Formula; Case; Functional; Remark; O 1s core-level shift (CLS) from the mean O binding energy in the pristine film [eV]
amorphous InGaZnO4 (cooled at 270 K/ps); O atom (neighbours Ga at 1.84 Å (which has 4 O), Ga at 1.91 Å (5 O), Zn at 2.02 Å (5 O)), defect-free, quenched sample 5; HSE06 ΔSCF on r2SCAN geometries; "not checked against measurements; a learned potential made the glass"; -0.44